Crystal  Case  Functional  Remark  Thermochemical threshold energy at 0 K [eV]
the gas-phase dissociative electron attachment e⁻ + ZnF(NH2) → ZnF⁻ + NH2  -  CCSD(T)//ωB97X-D3(BJ)  not checked against measurements  1.68
gas-phase dissociative ionization e⁻ + NiCl2(OMe2) → NiCl(OMe2) + Cl⁺ + 2 e⁻  -  PBE0-D3(BJ)//ωB97X-D3(BJ)  not checked against measurements; the double hybrid and the other functionals disagree  16.37
gas-phase ion-pair dissociation e⁻ + GeFBr3 → GeFBr2⁺ + Br⁻ + e⁻  -  B2GP-PLYP-D3(BJ)//ωB97X-D3(BJ)  not checked against measurements  8.44
CF3⁻ formation through loss of neutral NO in DEA to gaseous CF3NO  parent molecule: trifluoronitrosomethane  ωB97M-V//ωB97X-D3(BJ)  not checked against measurements  -0.09
gas-phase electron–TiH2Cl2 collision process yielding the TiHCl2⁺ fragment ion, a neutral H atom and 2 free electrons  -  ωB97M-V//ωB97X-D3(BJ)  not checked against measurements; a ground state's spin is unsure  10.95
gas-phase ion-pair dissociation e⁻ + IrF(CO) → Ir(CO)⁺ + F⁻ + e⁻  -  PBE0-D3(BJ)//ωB97X-D3(BJ)  not checked against measurements  9.53
the gas-phase dissociative electron attachment e⁻ + Si(NMe2)3(OiPr) → Si(NMe2)2(OiPr) + NMe2⁻  -  PBE0-D3(BJ)//ωB97X-D3(BJ)  not checked against measurements  3.66
the gas-phase dissociative ionization e⁻ + Ru(MeCp)H → RuH + MeCp⁺ + 2 e⁻  -  PBE0-D3(BJ)//ωB97X-D3(BJ)  not checked against measurements; a ground state's spin is unsure  11.48
gas-phase dissociative ionization e⁻ + W(NtBu)(NMe2) → W(NMe2)⁺ + NtBu + 2 e⁻  -  B2GP-PLYP-D3(BJ)//ωB97X-D3(BJ)  not checked against measurements; a ground state's spin is unsure  11.97
dissociative (e,2e) reaction of gas-phase VOBr leading to neutral VBr and the O⁺ ion  -  CCSD(T)//ωB97X-D3(BJ)  not checked against measurements; a large triples correction  20.28
gas-phase ion-pair dissociation e⁻ + GeH3(NiPr2) → GeH2(NiPr2)⁺ + H⁻ + e⁻  -  r²SCAN-D4//ωB97X-D3(BJ)  not checked against measurements  8.74
gas-phase dissociative ionization e⁻ + ZrCl4(PMe3) → ZrCl4⁺ + PMe3 + 2 e⁻  -  ωB97M-V//ωB97X-D3(BJ)  not checked against measurements  12.32
gas-phase electron–GeCl2(OH2) collision process yielding the GeCl(OH2)⁺ fragment ion, a neutral Cl atom and 2 free electrons  -  B2GP-PLYP-D3(BJ)//ωB97X-D3(BJ)  not checked against measurements  10.53
gas-phase dissociative ionization e⁻ + NEt3 → CH3CH2N(CH2CH2)CH2CH3⁺ (rearranged) + H + 2 e⁻  parent molecule: triethylamine  CCSD(T)//ωB97X-D3(BJ)  -  8.69
gas-phase dissociative ionization e⁻ + GeMe(NH2) → Ge(NH2) + CH3⁺ + 2 e⁻  -  r²SCAN-D4//ωB97X-D3(BJ)  not checked against measurements  12.69
gas-phase dissociative electron attachment e⁻ + SiH2Me → SiH2⁻ + CH3  -  PBE0-D3(BJ)//ωB97X-D3(BJ)  not checked against measurements  1.69